Within r2SCAN, Sr$_3$SnO$_4$ (Amm2, no. 38) is found to have a directionally averaged hole effective mass (harmonic mean) of 0.723 m_e. InSnBr$_3$ (C2/m, no. 12) was studied in r2SCAN, where its directionally averaged hole effective mass (harmonic mean) equals 0.600 m_e and its maximum zone-centre vibrational frequency of the computational cell equals 178.0 cm⁻¹. Within LDA, LiTiPdTl (F$\bar{4}$3m, no. 216) is found to have a directionally averaged hole effective mass (harmonic mean) of 0.972 m_e. Within LAK, ScGaAlN$_3$ (Imm2, no. 44) is found to have a directionally averaged hole effective mass (harmonic mean) of 0.533 m_e. Within r²SCAN+D3(BJ), AlGa$_3$S$_4$F$_4$ (P3m1, no. 156) is found to have a directionally averaged hole effective mass (harmonic mean) of 1.905 m_e, a maximum zone-centre vibrational frequency of the computational cell of 821.1 cm⁻¹ and an alloy formation enthalpy from the P3m1 parent compounds GaSF and AlSF of 0.561 meV per atom. Within PBEsol, AgZnGaS$_3$ (Cm, no. 8) (remark: doubtful) is found to have a directionally averaged hole effective mass (harmonic mean) of 1.054 m_e. Within r2SCAN, Fr$_2$KIBr$_2$ (C2/m, no. 12) (remark: doubtful) is found to have a directionally averaged hole effective mass (harmonic mean) of 2.078 m_e. Cd5ZnS3Se3 (R3) was studied in TASK, where its directionally averaged hole effective mass (harmonic mean) equals 0.453 m_e. Within EV93, In$_2$Ga$_3$AsP$_4$ (Imm2, no. 44) is found to have a directionally averaged hole effective mass (harmonic mean) of 0.224 m_e. Within vdW-DF3-opt2, SrMgO2 (P3121) (remark: doubtful) is found to have a directionally averaged hole effective mass (harmonic mean) of 3.285 m_e. ordered WS$_{1.5}$Te$_{0.5}$ (Pm, no. 6) was studied in rVV10, where its directionally averaged hole effective mass (harmonic mean) equals 0.881 m_e, its G$_{Hill}$ equals 31.95 GPa, its modulus of elasticity (Hill average) equals 79.46 GPa and its Poisson's ratio ν$_H$ in the Hill approximation equals 0.243. Li2GaScO4 (P2/m) was studied in vdW-DF3-opt1 (remark: doubtful), where its directionally averaged hole effective mass (harmonic mean) equals 1.435 m_e. Within PBEsol, NaCdCl$_3$ (Pm$\bar{3}$m, no. 221) (remark: doubtful) is found to have a directionally averaged hole effective mass (harmonic mean) of 0.534 m_e. Within r²SCAN+D3(BJ)-ATM, SnSi2Ge3N8 (Pm) is found to have a directionally averaged hole effective mass (harmonic mean) of 1.427 m_e. Within optB88-vdW, SrAs$_2$Se$_2$S$_2$ (P1, no. 1) (remark: doubtful) is found to have a directionally averaged hole effective mass (harmonic mean) of 1.297 m_e. Sn$_2$Ge$_2$SSe$_3$ (Pm, no. 6) was studied in r²SCAN+rVV10, where its directionally averaged hole effective mass (harmonic mean) equals 0.432 m_e.